crystal; symmetry; theory; result
TiSn(BO3)2; R-3; DFT-r2SCAN; "shortest B–O bond length 1.37 Å; shortest Ti–O bond length 1.96 Å; shortest Sn–O bond length 2.53 Å"
NbV2B; Cmcm; DFT-r2SCAN; avg. Im ε_inter for λ from 800 to 2500 nm 45